First-principles data

Calculations on Ba2Ag2Sn (space group C2/c, #15) with r2SCAN yield a g(E_F) of 0.10 per eV per atom.
With r2SCAN+rVV10, we obtain for La4BiTe2S (space group P2/m) a g(E_F) of 0.50 per eV per atom.
Calculations on Ba2Pd6SnAs (space group R-3m, #166) with r2SCAN yield a g(E_F) of 0.43 per eV per atom.
With r2SCAN, we obtain for SrAg4In2Al (space group R-3m, #166) a g(E_F) of 0.32 per eV per atom.
With r2SCAN, we obtain for La2Mg4IrPd (space group Amm2, #38) a g(E_F) of 0.58 per eV per atom.
Calculations on Ag2AuZn8 (space group C2/m, #12) with r2SCAN yield a g(E_F) of 0.24 per eV per atom.
Calculations on MgCoAl3 (space group Pnma, #62) with r2SCAN yield a g(E_F) of 0.60 per eV per atom.
With r2SCAN, we obtain for La2Au3Zn4Al (space group P-4m2, #115) a g(E_F) of 0.60 per eV per atom.
Calculations on Cu2S (space group P2_1, #4) with r2SCAN yield a g(E_F) of 0.014 per eV per atom.
Calculations on W4Mo3 (space group I4/mmm, #139) with r2SCAN yield a g(E_F) of 0.48 per eV per atom.
With r2SCAN, we obtain for Ta4BAs (space group P4/mcc, #124) a g(E_F) of 0.34 per eV per atom.
With r2SCAN, we obtain for Ba4AlGe3 (space group Pmm2, #25) a g(E_F) of 0.28 per eV per atom.
Calculations on Sc5Mg2Ir2Pd (space group P4/mbm) with r2SCAN yield a g(E_F) of 0.97 per eV per atom.
With r2SCAN, we obtain for La2IrPdP2O2 (space group P-4m2, #115) a g(E_F) of 0.44 per eV per atom.
With r2SCAN, we obtain for La2IrPt (space group P-3m1, #164) a g(E_F) of 0.63 per eV per atom.
Calculations on Sc5CSe4 (space group I4/mmm, #139) with r2SCAN yield a g(E_F) of 0.39 per eV per atom.